Computed values

Within r²SCAN+D4, O<sub>14</sub>V<sub>2</sub>W<sub>3</sub> (R-3m) is found to have a D<sub>calc</sub> of 5.53 g/cm³ and an E<sub>compound</sub> − E<sub>competing</sub> phases of 58 meV/atom.

O<sub>3</sub>PbTc (R-3c) was studied in r2SCAN, where its D<sub>calc</sub> equals 9.29 g/cm³, its E<sub>compound</sub> − E<sub>competing</sub> phases equals 13 meV/atom and its crystal binding energy relative to isolated atoms equals 5.02 eV atom⁻¹.

Within r2SCAN, KVO3·H2O (P212121) is found to have a D<sub>calc</sub> of 2.60 g/cm³, an E<sub>compound</sub> − E<sub>competing</sub> phases of 13 meV/atom and a crystal binding energy relative to isolated atoms of 4.66 eV atom⁻¹.

Bi<sub>2</sub>CdO<sub>6</sub> (P-31m) was studied in r2SCAN, where its D<sub>calc</sub> equals 8.19 g/cm³ and its crystal binding energy relative to isolated atoms equals 3.48 eV atom⁻¹.

Ti4C3Bi2 (P-3m1) was studied in r2SCAN, where its D<sub>calc</sub> equals 7.58 g/cm³, its E<sub>compound</sub> − E<sub>competing</sub> phases equals 10 meV/atom, its crystal binding energy relative to isolated atoms equals 5.87 eV atom⁻¹ and its density of states at the Fermi level equals 0.24 per eV per atom.

CsMg<sub>4</sub>P<sub>3</sub> (P4/mmm) was studied in r²SCAN+rVV10, where its D<sub>calc</sub> equals 2.70 g/cm³, its E<sub>compound</sub> − E<sub>competing</sub> phases equals -1 meV/atom and its crystal binding energy relative to isolated atoms equals 3.15 eV atom⁻¹.

Within r²SCAN+rVV10, B<sub>3</sub>Lu<sub>2</sub>Tl (P-3m1) is found to have a D<sub>calc</sub> of 11.22 g/cm³, an E<sub>compound</sub> − E<sub>competing</sub> phases of 68 meV/atom, a crystal binding energy relative to isolated atoms of 5.67 eV atom⁻¹ and a density of states at the Fermi level of 0.41 per eV per atom.

Hf<sub>2</sub>N<sub>2</sub>Te (P4<sub>2</sub>/mmc) was studied in r2SCAN, where its D<sub>calc</sub> equals 8.89 g/cm³, its E<sub>compound</sub> − E<sub>competing</sub> phases equals 30 meV/atom and its crystal binding energy relative to isolated atoms equals 6.54 eV atom⁻¹.

GaH<sub>3</sub>Na (P2<sub>1</sub>/c) was studied in r2SCAN, where its D<sub>calc</sub> equals 2.39 g/cm³, its E<sub>compound</sub> − E<sub>competing</sub> phases equals 2 meV/atom and its crystal binding energy relative to isolated atoms equals 2.37 eV atom⁻¹.

Within r²SCAN+rVV10, β-plumbous oxide is found to have a D<sub>calc</sub> of 9.64 g/cm³, an E<sub>compound</sub> − E<sub>competing</sub> phases of -193 meV/atom and a crystal binding energy relative to isolated atoms of 4.24 eV atom⁻¹. Experiment gives it a density of 9.64 g/cm³ (yellow, orthorhombic (massicot), 303 K, X-ray) and a cohesive energy of 3.4134 eV per atom (yellow, 0 K).

Er<sub>2</sub>Ga<sub>3</sub>Pt<sub>9</sub> (C2/c) was studied in r2SCAN, where its D<sub>calc</sub> equals 16.50 g/cm³, its E<sub>compound</sub> − E<sub>competing</sub> phases equals 9 meV/atom and its density of states at the Fermi level equals 0.35 per eV per atom.

O<sub>6</sub>Pa<sub>2</sub>Pb (P-31m) was studied in r²SCAN+rVV10, where its D<sub>calc</sub> equals 8.42 g/cm³, its E<sub>compound</sub> − E<sub>competing</sub> phases equals 167 meV/atom and its crystal binding energy relative to isolated atoms equals 6.96 eV atom⁻¹.